First-principles data

- Pb3SnO6 [R-3]: r²SCAN enthalpy of formation -1.3 eV/atom
- BeCu₂GeTe₄ [I4̄, #82]: PBEsol+D3(BJ) (remark: doubtful: it includes the strain energy of another functional's geometry) enthalpy of formation 0.0 eV/atom
- Cs₃KAuCl₃ [P4/mmm, #123]: r²SCAN enthalpy of formation -1.7 eV/atom
- Al4BAs3Sb2 [Cm]: r2SCAN+D3(BJ)+SOC (remark: doubtful: it includes the strain energy of another functional's geometry) enthalpy of formation -0.3 eV/atom
- AlB2-type zirconium boride: HSE (remark: doubtful: it includes the strain energy of another functional's geometry) enthalpy of formation -1.1 eV/atom [lab value: formation enthalpy = -324 kJ/mol, or -1.119 eV/atom (298 K)]
- InGeAlTe₃ [P3m1, #156]: SevenNet-0 (machine-learned potential) enthalpy of formation -0.3 eV/atom
- Ba2Mg2SiGe [Pmc21]: r²SCAN enthalpy of formation -0.5 eV/atom
- Al₃SeS [P2/m, #10]: DFT-LDA enthalpy of formation -0.4 eV/atom
- Al2IBr [C2/m]: rVV10 enthalpy of formation -0.6 eV/atom
- Sn2Si2Ge [R3m]: r2SCAN+SOC enthalpy of formation 0.1 eV/atom
- Ba₂Au [P3̄m1, #164]: HSE enthalpy of formation -0.5 eV/atom
- Sc₂P [P4/nmm, #129]: GGA-PBEsol enthalpy of formation -1.1 eV/atom
- LiCdBi [F4̄3m, #216]: r²SCAN enthalpy of formation -0.3 eV/atom
- MgPb₃SeTe₃ [R3m, #160]: GGA-PBEsol enthalpy of formation -0.4 eV/atom
- ScGaF6 [R-3]: RPA@r2SCAN enthalpy of formation -3.5 eV/atom
- 2H delafossite silver aluminium oxide: LAK (remark: doubtful: it includes the strain energy of another functional's geometry) enthalpy of formation -2.2 eV/atom